Calculated properties

crystal	symmetry	system	functional	remark	result	measured
Cd2ZnTe3	Imm2	(100) surface, 4.5 Å film	PBEsol	-	surface formation energy 0.24 J/m²	-
ordered Cd0.125Hg0.375Zn0.5Se	R3m	-	LDA	-	atomic volume 24.4 Å^3/atom	-
rock-salt indium phosphide	-	(001) face, 16.4 Å slab	PBE	-	surface formation energy 0.39 J/m²	InP (F-43m): surface energy = 0.86 J/m² ((110) face, fracture surface energy)
Al2 Co1 Cu1	Cmmm	-	EAM (force field)	without LO-TO splitting	highest Γ-point phonon frequency 328 cm⁻¹	-